compound; symmetry; system; theory; result
gray As; R-3m; -1.2% equibiaxial strain in (0001); r2SCAN+rVV10; "energy difference ΔE with respect to the unstrained lattice 2.316 meV/atom; half-trace of the in-plane stress tensor (compression negative) -1.165 GPa"
Ce2Se2BrCl; P-4m2; uniaxial strain ∥ [001]: -1%; PET-OMat-S (machine-learned potential); "energy difference ΔE with respect to the unstrained lattice 0.748 meV/atom; uniaxial stress (+ tensile, − compressive) -0.914 GPa"